r2SCAN meta-GGA run on C₂GePV₄ in P6̄m2 finished: field gradient Vzz (Ge) = -17.3 ×10²¹ V/m², field gradient's asymmetry (Ge) = 0.00, quadrupole coupling size (Ge) = 81.9 MHz, highest NQR line (Ge) = 13.6 MHz, field gradient Vzz (C) = 0.23 ×10²¹ V/m², field gradient's asymmetry (C) = 0.00
r2SCAN meta-GGA run on As₃GeHf₆P₂ in C2/m finished: field gradient Vzz (Ge) = 1.56 ×10²¹ V/m², field gradient's asymmetry (Ge) = 0.23, quadrupole coupling size (Ge) = 7.39 MHz, highest NQR line (Ge) = 1.23 MHz, field gradient Vzz (P) = -0.21 ×10²¹ V/m², field gradient's asymmetry (P) = 0.03
r2SCAN meta-GGA run on gold antimonide Au₅Sb in C2/m finished: field gradient Vzz (Sb) = 3.36 ×10²¹ V/m², field gradient's asymmetry (Sb) = 0.17, quadrupole coupling size (Sb) = 44.1 MHz, highest NQR line (Sb) = 13.1 MHz
r2SCAN meta-GGA run on YMg7Ni5 in Imm2 finished: field gradient Vzz (Y) = -2.33 ×10²¹ V/m², field gradient's asymmetry (Y) = 0.71
r2SCAN meta-GGA run on intermetallic La₅Ag₂Al in I4/mcm finished: field gradient Vzz (Ag) = -6.27 ×10²¹ V/m², field gradient's asymmetry (Ag) = 0.23, field gradient Vzz (Al) = 0.02 ×10²¹ V/m²
r2SCAN meta-GGA run on intermetallic ThGaAl in P6̄m2 finished: field gradient Vzz (Th) = 6.14 ×10²¹ V/m², field gradient's asymmetry (Th) = 0.00, quadrupole coupling size (Th) = 462 MHz, highest NQR line (Th) = 139 MHz, field gradient Vzz (Ga) = -0.51 ×10²¹ V/m², field gradient's asymmetry (Ga) = 0.00
r2SCAN meta-GGA run on magnesium palladium arsenide Mg₄Pd₃As in R3̄m finished: field gradient Vzz (As) = 2.79 ×10²¹ V/m², field gradient's asymmetry (As) = 0.00, quadrupole coupling size (As) = 21.0 MHz, highest NQR line (As) = 10.5 MHz
r2SCAN meta-GGA run on Rh2SiSb in P21/m finished: field gradient Vzz (Si) = -2.46 ×10²¹ V/m², field gradient's asymmetry (Si) = 0.93, field gradient Vzz (Sb) = -12.9 ×10²¹ V/m², field gradient's asymmetry (Sb) = 0.99, quadrupole coupling size (Sb) = 169 MHz, highest NQR line (Sb) = 44.8 MHz
r2SCAN meta-GGA run on barium bismuth titanium oxide BaBi₁₅Ti₁₂O₄₈ in P1 finished: field gradient Vzz (Ba) = -5.97 ×10²¹ V/m², field gradient's asymmetry (Ba) = 0.54, quadrupole coupling size (Ba) = 34.1 MHz, highest NQR line (Ba) = 17.8 MHz
r²SCAN+rVV10 run on AcBr₂NaO in P4/nmm finished: field gradient Vzz (Na) = -0.24 ×10²¹ V/m², field gradient's asymmetry (Na) = 0.00, quadrupole coupling size (Na) = 0.592 MHz, highest NQR line (Na) = 0.296 MHz, field gradient Vzz (Ac) = 24.7 ×10²¹ V/m², field gradient's asymmetry (Ac) = 0.00
r²SCAN+U run on strontium titanium oxide Sr₂Ti₂O₅ in Pbam finished: field gradient Vzz (Sr) = 2.13 ×10²¹ V/m², field gradient's asymmetry (Sr) = 0.02, quadrupole coupling size (Sr) = 15.7 MHz, highest NQR line (Sr) = 2.62 MHz, field gradient Vzz (Ti) = -2.51 ×10²¹ V/m², field gradient's asymmetry (Ti) = 0.98
r2SCAN meta-GGA run on intermetallic BaAu₄In₄ in P4₂/nmc finished: field gradient Vzz (Ba) = -5.04 ×10²¹ V/m², field gradient's asymmetry (Ba) = 0.00, quadrupole coupling size (Ba) = 28.8 MHz, highest NQR line (Ba) = 14.4 MHz, field gradient Vzz (In) = 3.78 ×10²¹ V/m², field gradient's asymmetry (In) = 0.14
r²SCAN+U run on CrPO₄·H₂O in C2/c finished: field gradient Vzz (Cr) = 8.04 ×10²¹ V/m², field gradient's asymmetry (Cr) = 0.43, quadrupole coupling size (Cr) = 29.2 MHz, highest NQR line (Cr) = 15.0 MHz, field gradient Vzz (H) = 2.01 ×10²¹ V/m², field gradient's asymmetry (H) = 0.07
r2SCAN meta-GGA run on calcium titanium ruthenium oxide CaTiRuO₆ in P3̄ finished: field gradient Vzz (Ti) = 1.84 ×10²¹ V/m², field gradient's asymmetry (Ti) = 0.00, quadrupole coupling size (Ti) = 11.0 MHz, highest NQR line (Ti) = 2.36 MHz, field gradient Vzz (Ru) = -1.80 ×10²¹ V/m², field gradient's asymmetry (Ru) = 0.00
r2SCAN meta-GGA run on NaAgCO3 in C2/c finished: field gradient Vzz (Na) = 1.18 ×10²¹ V/m², field gradient's asymmetry (Na) = 0.77, quadrupole coupling size (Na) = 2.98 MHz, highest NQR line (Na) = 1.63 MHz, field gradient Vzz (C) = 2.81 ×10²¹ V/m², field gradient's asymmetry (C) = 0.28
r2SCAN meta-GGA run on La2WCrC3 in Cm finished: field gradient Vzz (W) = -46.6 ×10²¹ V/m², field gradient's asymmetry (W) = 0.19, field gradient Vzz (Cr) = -7.26 ×10²¹ V/m², field gradient's asymmetry (Cr) = 0.36, quadrupole coupling size (Cr) = 26.3 MHz, highest NQR line (Cr) = 13.5 MHz